PBEsol predicts that AlAs4B3Ga4N4 (space group P3m1, No. 156) has a calculated density of 5.270 g/cm^3, a mean distance to the closest neighbouring atom of 1.846 angstrom, a lattice parameter along the a axis of 6.733 angstrom, a unit-cell parameter c of 5.570 angstrom, a mean Al NN distance of 1.851 angstrom and a mean B NN distance of 1.568 angstrom.

PBEsol predicts that In4NPAs2 (space group R3m) has a lattice parameter along the a axis of 4.067 angstrom, a unit-cell parameter c of 40.34 angstrom, a calculated density of 5.639 g/cm^3, a mean distance to the closest neighbouring atom of 2.434 angstrom and a minimum distance between any two atoms of 2.163 angstrom.

WC predicts that the (001) surface plane of rock-salt manganous oxide (13.3 Å film) (remark: not the ground state; doubtful: it includes the strain energy of another functional's geometry) has a surface energy per unit area of 0.78 J m⁻².

SCAN gives Cd substituting for Li in RbLi2H3 (space group P-3m1) (1 in 8) a calculated largest energy gap near the Fermi level of 2.093 eV and a calculated gap between the highest occupied and lowest unoccupied levels of 0.000 eV.

PW91 gives a slab model of the (110) surface of gallium monophosphide (about 12 Å thick) an E_vac − E_VBM of 5.18 eV.

r²SCAN predicts that Al3GaN4 (space group P-43m, No. 215) has an alloy formation enthalpy from the F-43m parent compounds GaN and AlN of 0.025 meV atom⁻¹.

WC predicts that the Mn_W defect in ReW (space group Cmmm, No. 65) (25% Mn) has a density of states N(E) averaged over approximately EF ± 0.4 eV of 0.848 states/eV per atom, a spin polarisation near the Fermi level of 8.96 %, a cell spin magnetic moment of 2.505 μB and a largest local spin magnetic moment μ_spin of 2.386 μB.

PBE predicts that the (010) surface plane of LiNaS2 (space group C2/m, No. 12) (4.6 Å film) has an E_vac − E_VBM of 5.19 eV.